At the r²SCAN+SOC level, Sr2Zn2O2TeSe in P3m1 shows a spin-orbit-induced spin splitting in the valence band of 0.00 meV, a conduction-band spin splitting of 0.00 meV and a SOC-induced spin-splitting parameter α (conduction band) of 0.11 eV Å.
At the r²SCAN+SOC level, monoclinic MgO6Sr2Te in C2/m shows a spin-orbit-induced spin splitting in the valence band of 0.00 meV, an α (VB spin splitting) of 0.00 eV Å, a conduction-band spin splitting of 0.00 meV and a SOC-induced spin-splitting parameter α (conduction band) of 0.00 eV Å.
At the r²SCAN+SOC level, Tl3VS4 in I-43m shows a spin-orbit-induced spin splitting in the valence band of 0.00 meV, an α (VB spin splitting) of 0.11 eV Å, a conduction-band spin splitting of 0.00 meV and a SOC-induced spin-splitting parameter α (conduction band) of 0.05 eV Å.
At the r²SCAN+SOC level, triclinic C16H14O7 in P-1 shows a spin-orbit-induced spin splitting in the valence band of 0.00 meV, an α (VB spin splitting) of 0.00 eV Å, a conduction-band spin splitting of 0.00 meV and a SOC-induced spin-splitting parameter α (conduction band) of 0.00 eV Å.
According to r²SCAN+SOC, orthorhombic lanthanum zirconium oxide in Cmc21 has a spin-orbit-induced spin splitting in the valence band of 4 meV, a conduction-band spin splitting of 0.00 meV and a SOC-induced spin-splitting parameter α (conduction band) of 0.07 eV Å.
At the r²SCAN+SOC level, Pa3UN7 in Cmcm shows a spin-orbit-induced spin splitting in the valence band of 0.00 meV, an α (VB spin splitting) of 0.00 eV Å, a conduction-band spin splitting of 0.00 meV and a SOC-induced spin-splitting parameter α (conduction band) of 0.00 eV Å.
According to r²SCAN+SOC, monoclinic Cs2Pb2Te6U in C2/m has a spin-orbit-induced spin splitting in the valence band of 0.00 meV, an α (VB spin splitting) of 0.00 eV Å, a conduction-band spin splitting of 0.00 meV and a SOC-induced spin-splitting parameter α (conduction band) of 0.00 eV Å.
At the r²SCAN+SOC level, monoclinic Mg2Na3SbSe6 in C2/m shows a spin-orbit-induced spin splitting in the valence band of 0.00 meV, an α (VB spin splitting) of 0.00 eV Å, a conduction-band spin splitting of 0.00 meV and a SOC-induced spin-splitting parameter α (conduction band) of 0.00 eV Å.
According to r²SCAN+SOC, C24H34N4O6 in P-1 has a spin-orbit-induced spin splitting in the valence band of 0.00 meV, an α (VB spin splitting) of 0.00 eV Å, a conduction-band spin splitting of 0.00 meV and a SOC-induced spin-splitting parameter α (conduction band) of 0.00 eV Å.
At the r²SCAN+SOC level, KLiAgBr3 in P21/m shows a spin-orbit-induced spin splitting in the valence band of 0.00 meV, an α (VB spin splitting) of 0.00 eV Å, a conduction-band spin splitting of 0.00 meV and a SOC-induced spin-splitting parameter α (conduction band) of 0.00 eV Å.
According to r²SCAN+SOC, monoclinic Ga2Na3O6Rh in C2/m has a spin-orbit-induced spin splitting in the valence band of 0.00 meV, an α (VB spin splitting) of 0.00 eV Å, a conduction-band spin splitting of 0.00 meV and a SOC-induced spin-splitting parameter α (conduction band) of 0.00 eV Å.
According to r²SCAN+SOC, monoclinic zirconium phosphate sulfate in Pc has a spin-orbit-induced spin splitting in the valence band of 0.00 meV and a conduction-band spin splitting of 8 meV.
According to r²SCAN+SOC, PbFCl-type barium hydride chloride has a spin-orbit-induced spin splitting in the valence band of 0.00 meV, an α (VB spin splitting) of 0.00 eV Å, a conduction-band spin splitting of 0.00 meV and a SOC-induced spin-splitting parameter α (conduction band) of 0.00 eV Å.
At the r²SCAN+SOC level, tetragonal Ag4F5Na in I4/m shows a spin-orbit-induced spin splitting in the valence band of 0.00 meV, an α (VB spin splitting) of 0.00 eV Å, a conduction-band spin splitting of 0.00 meV and a SOC-induced spin-splitting parameter α (conduction band) of 0.00 eV Å.
At the r²SCAN+SOC level, K2AlHF4 in P4/mmm shows a spin-orbit-induced spin splitting in the valence band of 0.00 meV, an α (VB spin splitting) of 0.00 eV Å, a conduction-band spin splitting of 0.00 meV and a SOC-induced spin-splitting parameter α (conduction band) of 0.00 eV Å.
At the r²SCAN+SOC level, triclinic La4O12Zr3 in P-1 shows a spin-orbit-induced spin splitting in the valence band of 0.00 meV, an α (VB spin splitting) of 0.00 eV Å, a conduction-band spin splitting of 0.00 meV and a SOC-induced spin-splitting parameter α (conduction band) of 0.00 eV Å.
At the r²SCAN+SOC level, trigonal silver lanthanum double molybdate in P-3m1 shows a spin-orbit-induced spin splitting in the valence band of 0.00 meV, an α (VB spin splitting) of 0.00 eV Å, a conduction-band spin splitting of 0.00 meV and a SOC-induced spin-splitting parameter α (conduction band) of 0.00 eV Å.
At the r²SCAN+SOC level, orthorhombic silicon(IV) selenide shows a spin-orbit-induced spin splitting in the valence band of 0.00 meV, an α (VB spin splitting) of 0.00 eV Å, a conduction-band spin splitting of 0.00 meV and a SOC-induced spin-splitting parameter α (conduction band) of 0.00 eV Å.
According to r²SCAN+SOC, triclinic C33H34BLiN2O6 in P1 has a spin-orbit-induced spin splitting in the valence band of 0.00 meV and a conduction-band spin splitting of 0.00 meV.
According to r²SCAN+SOC, orthorhombic S7Sr3Th in Imm2 has a spin-orbit-induced spin splitting in the valence band of 9 meV and a conduction-band spin splitting of 0.00 meV.
At the r²SCAN+SOC level, Ba4OS3 in Pmm2 shows a spin-orbit-induced spin splitting in the valence band of 0.00 meV and a conduction-band spin splitting of 0.00 meV.
At the r²SCAN+SOC level, orthorhombic BaCaCdSe3 in Cmcm shows a spin-orbit-induced spin splitting in the valence band of 0.00 meV, an α (VB spin splitting) of 0.00 eV Å, a conduction-band spin splitting of 0.00 meV and a SOC-induced spin-splitting parameter α (conduction band) of 0.00 eV Å.
At the r²SCAN+SOC level, monoclinic gold monosulfide in C2/m shows a spin-orbit-induced spin splitting in the valence band of 0.00 meV, an α (VB spin splitting) of 0.00 eV Å, a conduction-band spin splitting of 0.00 meV and a SOC-induced spin-splitting parameter α (conduction band) of 0.00 eV Å.
According to r²SCAN+SOC, Sr3H5Br in Cmcm has a spin-orbit-induced spin splitting in the valence band of 0.00 meV, an α (VB spin splitting) of 0.00 eV Å, a conduction-band spin splitting of 0.00 meV and a SOC-induced spin-splitting parameter α (conduction band) of 0.00 eV Å.
At the r²SCAN+SOC level, tetragonal CdMgP4Si2 in I-4 shows a spin-orbit-induced spin splitting in the valence band of 0.00 meV and a conduction-band spin splitting of 0.00 meV.
According to r²SCAN+SOC, orthorhombic Ga3LaO7Sr in Cmm2 has a spin-orbit-induced spin splitting in the valence band of 0.00 meV and a conduction-band spin splitting of 0.00 meV.
At the r²SCAN+SOC level, monoclinic C8H20Br4N2Pb in P21/c shows a spin-orbit-induced spin splitting in the valence band of 0.00 meV, an α (VB spin splitting) of 0.00 eV Å, a conduction-band spin splitting of 0.00 meV and a SOC-induced spin-splitting parameter α (conduction band) of 0.00 eV Å.
According to r²SCAN+SOC, monoclinic Ca2H2Mg5O24Si8 in C2/m has a spin-orbit-induced spin splitting in the valence band of 0.00 meV, an α (VB spin splitting) of 0.00 eV Å, a conduction-band spin splitting of 0.00 meV and a SOC-induced spin-splitting parameter α (conduction band) of 0.00 eV Å.
At the r²SCAN+SOC level, Ca3Ga2N4 in C2/c shows a spin-orbit-induced spin splitting in the valence band of 0.00 meV, an α (VB spin splitting) of 0.00 eV Å, a conduction-band spin splitting of 0.00 meV and a SOC-induced spin-splitting parameter α (conduction band) of 0.00 eV Å.
At the r²SCAN+SOC level, monoclinic AsFMg2O4 in Cc shows a spin-orbit-induced spin splitting in the valence band of 0.00 meV and a conduction-band spin splitting of 0.00 meV.
According to r²SCAN+SOC, Cs5IO6 in C2/m has a spin-orbit-induced spin splitting in the valence band of 0.00 meV, an α (VB spin splitting) of 0.00 eV Å, a conduction-band spin splitting of 0.00 meV and a SOC-induced spin-splitting parameter α (conduction band) of 0.00 eV Å.
At the r²SCAN+SOC level, BaGeSe2 in C2/c shows a spin-orbit-induced spin splitting in the valence band of 0.00 meV, an α (VB spin splitting) of 0.00 eV Å, a conduction-band spin splitting of 0.00 meV and a SOC-induced spin-splitting parameter α (conduction band) of 0.00 eV Å.